amorphous InGaZnO4 of low density (5.53 g/cm³), O atom (neighbours Ga at 1.89 Å (which has 4 O), In at 2.10 Å (5 O), In at 2.11 Å (6 O)), defect-free, quenched sample 2, 1 eV broadening, energy scale calibrated to ZnO's measured peak by r²SCAN with a full core hole (remark: not checked against measurements; a learned potential made the glass) -> peak absorption cross section at the oxygen K edge (1st peak out of 3) 0.94 Mb, σ_peak (O K-edge, 2nd of 3 peaks) 0.92 Mb, oxygen K-edge X-ray absorption cross section at peak 3 of 3 0.72 Mb